Task: estimate the r2SCAN result for As incorporated on the O sublattice (AsO) in m-zirconium dioxide (at the O site with 3 Zr neighbors (average distance 2.09 Å), spin moment 1 μB in the +2 charge state and 0 μB in the +1 charge state) (remark: it has rearranged away from the named sites; one charge is never the lowest (negative U); such energies were too low in their lab check).
Answer: vertical photoluminescence energy for electron capture at charge +2 1.27 eV and vertical absorption energy for exciting an electron from the defect at charge +1 to the conduction band 3.06 eV

Q: What does HISS give for Ca incorporated on the Hf sublattice complexed with a H interstitial defect (Ca_Hf–H_i) in baddeleyite-type hafnia (N↑ − N↓ equivalent to 1 μB at q = +2 and 0 μB at q = +1) (remark: the same atoms are lower as another defect; such values missed their lab check)?
A: The vertical photoluminescence energy for electron capture at charge +2 is 4.33 eV.